Q: What does HSE06 give for AgSe2O5 (space group C2/c)?
A: The calculated lowest direct bandgap is 1.68 eV.

Q: What does r²SCAN give for BaPdZnGa2 (space group No. 119)?
A: The 4s-projected electron count per Ga site in the occupied bands is 1.5, the centre of gravity of the occupied Ga 4s states with respect to the Fermi energy is -6.23 eV, the 4p-projected electron count per Ga site in the occupied bands is 2.6 and the centre of gravity of the occupied Ga 4p states with respect to the Fermi energy is -2.41 eV.